First-principles data

Ti2In2O7 in No. 12, biaxial ε∥ = -2%, (001) plane / MACE-MPA-0 (machine-learned potential) (remark: without LO-TO splitting) / highest Γ-point phonon frequency 837 cm-1
ZrSn2Se6 in No. 148, biaxial ε∥ = -1.2%, (0001) plane / r2SCAN+D3(BJ) (remark: without LO-TO splitting) / highest Γ-point phonon frequency 257 cm-1
Ag2TeI4 in No. 87, (100) plane strained biaxially by +1.6%, remaining dimensions unchanged / HSE06 hybrid DFT (remark: without LO-TO splitting) / highest Γ-point phonon frequency 130 cm-1
CdCaSrAsSb in No. 36, -1% axial strain in the [100] direction / DFT (PBEsol) (remark: without LO-TO splitting) / highest Γ-point phonon frequency 218 cm-1
Pt2SnHfSe8 in No. 10, +1.2% axial strain in the [100] direction / MACE-MPA-0+D3(BJ) (machine-learned potential) (remark: without LO-TO splitting) / highest Γ-point phonon frequency 223 cm-1
Ti6N in Cmmm / HSE06 hybrid DFT (remark: without LO-TO splitting) / highest Γ-point phonon frequency 700 cm-1
Na2CuAs in Cmcm, -1% uniaxial strain along [001] / DFT (PBEsol) (remark: without LO-TO splitting) / highest Γ-point phonon frequency 299 cm-1
AuPd3 in No. 139, biaxial ε∥ = -2.25%, (100) plane / HSE12 (remark: without LO-TO splitting) / highest Γ-point phonon frequency 194 cm-1
FeEu2H6 in No. 225, biaxial ε∥ = +0.5%, (001) plane / N12 (remark: without LO-TO splitting) / highest Γ-point phonon frequency 1570 cm-1
ScSF in No. 129, keeping the YSF lattice / DFT (PBEsol) (remark: without LO-TO splitting) / highest Γ-point phonon frequency 306 cm-1
Al4NPAs2 in No. 111, biaxial ε∥ = -1%, (001) plane / DFT (PBEsol) (remark: without LO-TO splitting) / highest Γ-point phonon frequency 510 cm-1
CaAuPdGe2 in I-4m2 / r2SCAN meta-GGA (remark: without LO-TO splitting) / highest Γ-point phonon frequency 237 cm-1
Mg2SeTe in No. 156, under +4.5% shear between [0001] and [1-100] / r2SCAN meta-GGA (remark: without LO-TO splitting) / highest Γ-point phonon frequency 296 cm-1
ZnCd3O4 in No. 6, under +1.8% shear between [001] and [010] / PET-OMAD-S (machine-learned potential) (remark: without LO-TO splitting) / highest Γ-point phonon frequency 495 cm-1
CuNi4Ti in No. 216, keeping the ScNi4Cu lattice / SevenNet-0 (machine-learned potential) (remark: without LO-TO splitting) / highest Γ-point phonon frequency 372 cm-1
Ge4Si3C in No. 6 / GFN1-xTB (tight binding) (remark: doubtful: it relaxed to a cell whose proportions differ from the given one's by over 8%; without LO-TO splitting) / highest Γ-point phonon frequency 646 cm-1
AlAg5 in No. 123, -1.5% axial strain in the [100] direction / EAM (force field) (remark: without LO-TO splitting) / highest Γ-point phonon frequency 242 cm-1
Mo2HfO8 in No. 164, biaxial ε∥ = -3.6%, (0001) plane / vdW-DF2 (remark: without LO-TO splitting) / highest Γ-point phonon frequency 995 cm-1
Sn2CaSb in No. 123 / HSE06 hybrid DFT (remark: without LO-TO splitting) / highest Γ-point phonon frequency 184 cm-1
AlNiCo2 in No. 123 / PET-OMat-S (machine-learned potential) (remark: without LO-TO splitting) / highest Γ-point phonon frequency 341 cm-1
PdCs2H6 in No. 225 / MACE-MPA-0 (machine-learned potential) (remark: without LO-TO splitting) / highest Γ-point phonon frequency 1980 cm-1
SnHf2Se4Te2 in No. 156, keeping the Hf2TiSe4Te2 lattice / rVV10 (remark: without LO-TO splitting) / highest Γ-point phonon frequency 219 cm-1
NS2O in No. 2, P = 6 GPa / rVV10 (remark: without LO-TO splitting) / highest Γ-point phonon frequency 1098 cm-1
Ga2O3 in Pbcn, -1% uniaxial strain along [001] / r2SCAN meta-GGA (remark: without LO-TO splitting) / highest Γ-point phonon frequency 749 cm-1 [experimental value: unstrained Ga2O3 (β, C2/m): highest zone-centre phonon = 766.7 cm⁻¹ (298 K, Ag(10), highest Raman-active mode)]
PtNiMnSc in No. 216 / DFT (PBEsol) (remark: without LO-TO splitting) / highest Γ-point phonon frequency 255 cm-1
ScMg2 in Cmcm / DFT (PBEsol) (remark: without LO-TO splitting) / highest Γ-point phonon frequency 259 cm-1
PtRh4Ti in No. 216 / DFT (PBEsol) (remark: without LO-TO splitting) / highest Γ-point phonon frequency 376 cm-1
TeOBr2I2 in No. 12 / r2SCAN+rVV10 (remark: without LO-TO splitting) / highest Γ-point phonon frequency 224 cm-1
W2SO5 in No. 99, biaxial ε∥ = +0.5%, (110) plane / HSE06 hybrid DFT (remark: without LO-TO splitting) / highest Γ-point phonon frequency 1083 cm-1
ZnMg4O5 in No. 139 / PET-OMat-S (machine-learned potential) (remark: without LO-TO splitting) / highest Γ-point phonon frequency 618 cm-1
AlNaSi in No. 129 / DFT (PBEsol) (remark: without LO-TO splitting) / highest Γ-point phonon frequency 398 cm-1
ZnBa2Si in No. 38 / SevenNet-0 (machine-learned potential) (remark: without LO-TO splitting) / highest Γ-point phonon frequency 215 cm-1